DFT results

Formula, Space group, Case, Theory, Remark, Result
amorphous InGaZnO4 (a-InGaZnO4), -, "In atom (neighbours O at 2.11, 2.15, 2.21 and 2.37 Å; H at 1.73 Å; nearest metal Zn at 3.06 Å; 1.73 Å from the defect) at interstitial H (charge -1; as H on metal; nearest metals In at 1.7 Å, Ga at 2.4 Å, In at 2.6 Å, In at 3.1 Å and In at 3.2 Å)", HSE06 on r2SCAN geometries, "such values missed their lab check, which had only other elements; a learned potential made the glass; usually not the lowest form at this charge", ¹¹⁵In C_Q -356 MHz; EFG tensor asymmetry 0.59
α-quartz silica, P3221, "carbon atom occupying a silicon lattice site, charge 0, C2 symmetry, local vibrational mode: the 2nd highest of 6, in a phonon gap", RPBE at r2SCAN's lattice, "its lab check passed, but had no case like this", harmonic vibrational frequency 957 1/cm